First-principles data

- tantalum molybdenum nitride TaMo₂N₃ (Amm2): PET-OMAD-S (machine-learned potential) K_0 328 GPa
- AgCd2InO4 (I-42m): DFT-PBEsol K_0 101 GPa
- C₂SiTa (Pmn2₁): DFT-PBEsol K_0 211 GPa
- intermetallic SrPd₇ (Fm-3m): SevenNet-l3i5 (machine-learned potential) K_0 131 GPa
- MgMoCu2 (P4/mmm): DFT-PBEsol K_0 133 GPa
- intermetallic Ti₂Ta₂Ru (I4/mmm): PET-OMat-S (machine-learned potential) K_0 172 GPa
- intermetallic Sr₂CaZn (P4mm): DFT-PBEsol K_0 20 GPa
- Hf2CrN (R-3m): DFT-PBEsol K_0 163 GPa
- TaGeAs (I4mm): DFT-PBEsol K_0 158 GPa
- Cd2Sn2As3Sb (C2): PET-OMAD-S (machine-learned potential) K_0 50 GPa
- AgCuGeSe₄Zn (I-4): PET-OMat-S (machine-learned potential) K_0 55 GPa
- gadolinium carbide Gd₃C (Immm): DFT (r2SCAN) K_0 53 GPa